Simulation summary

N on Si's site near the interface of SiO2 on Si(001) (model 3), 7.3 Å into the Si from interface 1 by HSE (remark: one site in one model; this method missed its lab check) → E_t − E_v (+1/0), Si 0.33 eV, E_t − E_v (0/-1), Si 0.86 eV
Si vacancy defect near the (001) Si/Si4O5N2 interface, 1.0 Å into Si from interface 1, site bonded to 1 O and 3 Si by HISS (remark: one site in one model; one charge is only metastable; a nearby site is lower; a lower state of another sort isn't counted; not converged with the cell's size; the same calculation in HSE06 missed its lab check) → E_t − E_v (-1/-2), Si 1.92 eV
2H-decorated Si vacancy near the Si3N4/Si(001) interface, distance from interface 1 into the Si: 1.2 Å by HISS (remark: one site in one model; one charge is only metastable; the same calculation in HSE06 missed its lab check) → E_t − E_v (-1/-2), Si 1.85 eV
V_O near the interfaces of a HfO2/SiO2 bilayer on Si(001), a-HfO2, 0.1 Å from interface 3 = 2nd SiO2/HfO2 interface, 2×Hf, 1×Si bonded by TASK (remark: one site in one model; a metastable level in HSE06; a lower structure may be missing; the same calculation in HSE06 missed its lab check) → E_t − E_v (+2/+1), Si 0.99 eV
an O vacancy near the interface of Si2N2O on Si(001), 1.8 Å into the amorphous Si2N2O from interface 2, at a site bonded to 2 Si by HSE (remark: one site in one model; the defect moves or rebonds away from this site; its rebonding leaves an atom further out short of a bond; this method missed its lab check) → E_t − E_v (+1/0), Si 0.65 eV, trap level depth E_c − E_t for the +1/0 transition, relative to E_c of silicon 0.48 eV
substitutional N_Si near the interface of HfO2 with an Si(001) substrate, d = 1.8 Å into Si, interface 1: upper Si(001)/HfO2 by HISS (remark: one site in one model; one charge is only metastable; includes a wider rearrangement of the stack; its rebonding leaves an atom further out short of a bond; the same calculation in HSE06 missed its lab check) → E_t − E_v (-1/-2), Si 3.23 eV